First-principles data

According to HSE06@PBE, a sheet of MoS2 (+1.6% uniaxial strain in its plane, at right angles to a shortest lattice vector, other dimensions held) has an electron affinity (EA) of 3.8 eV.
According to PBEsol, Pb$_3$SnS$_4$ (P4/mmm, tetragonal) has a volume of 25 A^3/atom.
According to HSE06, Sn4ZnS5 (I4/mmm) (at 4.5 GPa) (remark: doubtful: the gap is so narrow that the bands may be crossed or inverted) has a theoretical band gap of 0.1 eV.
At the PBE level, Mg$_2$Pb$_2$Se$_3$Te (P3m1, trigonal) (remark: without LO-TO splitting) shows a highest optical phonon frequency at Γ of 277 1/cm.